1. SrPdFeAs₂ (#22), under uniaxial strain of +0.8% in the [001] direction: PBEsol DOS near EF (about ±0.4 eV) 0.581 states/eV per atom, maximum atom-resolved spin moment 2.263 μB, total energy per atom referenced to zero strain 0.015 meV/atom, uniaxial stress (tension positive) 0.192 GPa
2. MgTlAlTe₄ (#82): MS2 (remark: doubtful: it includes the strain energy of another functional's geometry) ΔEf -0.47 eV atom⁻¹
3. MgCd₅Te₆ (#21): r²SCAN harmonic average of the effective mass of holes over crystal directions 0.254 m_0
4. HfSn₂O₆ (#162): MACE-MPA-0 (machine-learned potential) cell volume per atom 12.4 Å³/atom